* Ca2NiSn2 (C2/m, No. 12): r2SCAN meta-GGA average Bader charge of Ca 1.36 e, average Bader charge of Ni -0.73 e, average Bader charge of Sn -0.99 e
* C9H9Br2CuN2 (C2/m): r²SCAN+rVV10 G-modulus 6.6 GPa, Young modulus 17.4 GPa, Poisson's ratio 0.32, crystal density 2.39 g/cm3, K 15.8 GPa, universal elastic anisotropy index 4.1
* Pt2ZrIn (Fm-3m, No. 225): r2SCAN meta-GGA reflectance at 450 nm 35 %, reflectance at 550 nm 36 %, reflectance at 633 nm 37 %, reflectance at 650 nm 39 %
* Cs2U3Po2O14 (P-1, No. 2): r2SCAN meta-GGA ⟨V_Bader⟩(Cs) 35.4 Å^3, ⟨V_Bader⟩(U) 14.6 Å^3, ⟨V_Bader⟩(Po) 22.5 Å^3, ⟨V_Bader⟩(O) 16.5 Å^3
* Ni6In2C (P4/mmm, No. 123): r2SCAN meta-GGA C11 287 GPa, C12 126 GPa, C13 143 GPa, C33 211 GPa, C44 72.9 GPa, C66 64.1 GPa
* BiCuIrO6 (Pc): r2SCAN meta-GGA formation energy relative to the convex hull 54 meV/atom, atomization energy per atom 4.20 eV per atom, crystal density 8.90 g/cm3, formation energy E_f calculated with spin–orbit coupling (SOC) -0.784 eV per atom
* Ca8Pd2Bi (C2/m, No. 12): r2SCAN meta-GGA reflectance at 450 nm 42 %, reflectance at 550 nm 45 %, reflectance at 633 nm 58 %, reflectance at 650 nm 59 %
* HfNb3S6 (P6322): r2SCAN meta-GGA density of states at the Fermi level 0.37 per eV per atom
* LaNiOs (Imma): r2SCAN meta-GGA Drude plasma frequency 3.98 eV, r.m.s. Fermi speed 4.08 ×10⁵ m/s, product of electrical resistivity ρ and carrier mean free path λ 13.5 ×10⁻¹⁶ Ω m², smallest intraband plasma frequency 2.97 eV, largest principal plasma frequency 5.45 eV, electrical resistivity times electron mean free path (ρ·λ) for transport along the best axis 7.79 ×10⁻¹⁶ Ω m²
* NiGaSi (P4/nmm, No. 129): r2SCAN meta-GGA ρλ figure of merit along the worst transport axis 11.7 ×10⁻¹⁶ Ω m²
* Ca2InGa6 (P-3m1, No. 164): r2SCAN meta-GGA perceptual lightness L* 87, CIELAB a* 1, CIELAB b* (+ yellow, − blue) 4, colour coordinate C* (CIELAB) 4
* GaC3H7S2 (P-1, No. 2): r²SCAN+rVV10 electron effective mass for density of states calculations 0.89 mₑ, CB effective density of states at room temperature 2.1e+19 per cm³, spacing of the two lowest CBs 0.82 eV, hole effective mass m_h* 4.0 mₑ, density of states effective mass of holes 6.3 mₑ, valence band effective density of states N_v at room temperature 3.9e+20 per cm³